Calculated properties

Crystal; System; Functional; Remark; Result
niobium-doped 2H-MoS2 (P63/mmc) at a doping level of 3.7×10²⁰ atoms/cm³ (2% Mo-site substitution); bulk layered crystal, periodic array of neutral dopants, at the undoped r2SCAN+rVV10 lattice, no spin-orbit coupling; r2SCAN on r2SCAN+rVV10 geometries; not checked against measurements; "depth of EF below the valence-band edge for rigid undoped-host bands with the same hole count 0.241 eV; rigid-band density of states at the Fermi level of the undoped host at the same hole concentration 2.3e+21 per eV per cm³"
crystalline silicon (Fd-3m) doped to 1.5×10²¹ cm⁻³ with substitutional gallium (3.12 atomic percent); periodic array of neutral dopants, at the undoped r2SCAN lattice, no spin-orbit coupling; LAK on r2SCAN geometries; not checked against measurements; "hole Fermi energy measured down from the top of the valence band 0.356 eV; conduction band minimum relative to the Fermi level 1.382 eV"
tantalum-doped 2H-MoTe2 (P63/mmc) at a doping level of 4.1×10²⁰ atoms/cm³ (3.12% Mo-site substitution); bulk layered crystal, periodic array of neutral dopants, at the undoped r2SCAN+rVV10 lattice, no spin-orbit coupling; r2SCAN on r2SCAN+rVV10 geometries; "not checked against measurements; the sampled k-points may miss some valleys"; EV − EF (undoped host with the same number of holes in jellium) 0.120 eV
GaAs (F-43m) with a substitutional zinc concentration of 1.4×10²¹ cm⁻³ (6.25% of the gallium sublattice); periodic array of neutral dopants, at the undoped r2SCAN lattice, no spin-orbit coupling; TASK on r2SCAN geometries; not checked against measurements; EV − EF (undoped host with the same number of holes in jellium) 0.362 eV
InAs (F-43m) with Mg on 3.12% of the In sites (5.6×10²⁰ cm⁻³); periodic array of neutral dopants, at the undoped r2SCAN+rVV10 lattice, no spin-orbit coupling; r²SCAN; not checked against measurements; EV − EF (undoped host with the same number of holes in jellium) 0.181 eV
P-4m2 Si3Ge doped with 1.5×10²¹ cm⁻³ Ga (12.5% of the Ge sites); ordered alloy, periodic array of neutral dopants, at the undoped r2SCAN lattice, no spin-orbit coupling; LAK on r2SCAN geometries; not checked against measurements; "depth of EF below the valence-band edge for rigid undoped-host bands with the same hole count 0.422 eV; rigid-band density of states at the Fermi level of the undoped host at the same hole concentration 6e+21 per eV per cm³"
GaAs (space group F-43m) doped with 8.1×10²⁰ cm⁻³ Si occupying 3.7% of the As sublattice; periodic array of neutral dopants, at the undoped r2SCAN lattice, no spin-orbit coupling; r²SCAN; not checked against measurements; "depth of EF below the valence-band edge for rigid undoped-host bands with the same hole count 0.251 eV; rigid-band density of states at the Fermi level of the undoped host at the same hole concentration 5.1e+21 per eV per cm³"
SiGe (space group F-43m) doped with 2.2×10²⁰ cm⁻³ B occupying 0.926% of the Si sublattice; ordered alloy, periodic array of neutral dopants, at the undoped r2SCAN lattice, no spin-orbit coupling; TASK on r2SCAN geometries; not checked against measurements; EV − EF (undoped host with the same number of holes in jellium) 0.153 eV